Calculated properties

## Ir3Pt4Cu (space group P4/mmm), on the lattice of Co3Pt4Cu
DFT (PBEsol) results
bulk modulus: 464 GPa

## CuIn4 (space group I4_1/a)
PET-OMat-S (machine-learned potential) results
bulk modulus: 31 GPa

## Y5As (space group R-3m)
DFT (PBEsol) results
bulk modulus: 44 GPa

## InAsS4 (space group I-4)
DFT (r2SCAN) results
bulk modulus: 19 GPa

## B5N3PAs (space group Imm2)
PET-MAD-S 1.6 (machine-learned potential) results
bulk modulus: 244 GPa

## SrAg2Sn2 (space group Pmmn)
PET-OMat-S (machine-learned potential) results
bulk modulus: 49 GPa

## Ni6In2Sn4BiSb (space group P1)
PET-OMat-S (machine-learned potential) results
bulk modulus: 93 GPa

## RuFe2ZnC (space group P4/mmm)
MACE-MPA-0 (machine-learned potential) results
bulk modulus: 188 GPa

## GaAl5P4Sb2 (space group Cm)
PET-OMAD-S+D3(BJ) (machine-learned potential) results
bulk modulus: 73 GPa

## A15 Mo3Ge
DFT (r2SCAN) results
bulk modulus: 252 GPa

## cubic perovskite BaRuO3 (space group Pm-3m), at 12 GPa
DFT (PBEsol) results
remark: doubtful
bulk modulus: 238 GPa

## SrLi2O2 (space group I4_1/amd)
rigid-ion Morse (force field) results
bulk modulus: 61 GPa

## Ni2Cu2InSn (space group P-6m2)
PET-OMat-S (machine-learned potential) results
bulk modulus: 121 GPa

## LiVTe2 (space group P63/mmc)
DFT (r2SCAN) results
bulk modulus: 51 GPa

## Ru4Ni3 (space group I4/mmm)
PET-OMat-S (machine-learned potential) results
bulk modulus: 241 GPa

## Eu2Pd2Al (space group Fdd2)
PET-OMat-S (machine-learned potential) results
bulk modulus: 58 GPa

## Hf3NiN (space group Cmcm)
DFT (r2SCAN) results
bulk modulus: 184 GPa

## Lu4Pd5In (space group P4/mmm), with the lattice vectors of Sc4Pd5In
SevenNet-l3i5 (machine-learned potential) results
bulk modulus: 153 GPa

## Gd2Cu2S5 (space group P42/m)
DFT (r2SCAN) results
bulk modulus: 78 GPa

## LaNiO6Cl (space group P312)
DFT (PBEsol) results
remark: not the ground state
bulk modulus: 146 GPa

## GdSn3 (space group Pm-3m)
DFT (r2SCAN) results
remark: not the ground state
bulk modulus: 63 GPa

## Ti2Fe (space group I4/mmm)
EAM (force field) results
remark: doubtful: it relaxed to a cell whose proportions differ from the given one's by over 8%
bulk modulus: 128 GPa

## Lu3AlO (space group Pm-3m)
DFT (r2SCAN) results
bulk modulus: 97 GPa

## CdAl2Te4 (space group P-42m), on the lattice of ZnAl2Te4
DFT (r2SCAN) results
bulk modulus: 45 GPa

## CsKZn2As2 (space group P-3m1)
BLYP results
bulk modulus: 30 GPa

## Mg3HgAg2 (space group P4/mmm)
SevenNet-0 (machine-learned potential) results
bulk modulus: 54 GPa

## Nb5Re2 (space group R-3m)
PET-OMat-S (machine-learned potential) results
bulk modulus: 222 GPa

## Ba2UCrO6 (space group Fm-3m)
DFT (PBEsol) results
bulk modulus: 156 GPa

## YCu3B2 (space group P6/mmm)
SevenNet-0 (machine-learned potential) results
bulk modulus: 188 GPa

## Cs6H4ClF (space group C2/m)
DFT (PBEsol) results
bulk modulus: 12 GPa

## LaHAt2 (space group R3m)
rev-vdW-DF2 results
bulk modulus: 23 GPa

## Sc2Ag2Cu2CdIn (space group P-4m2)
DFT (PBEsol) results
bulk modulus: 104 GPa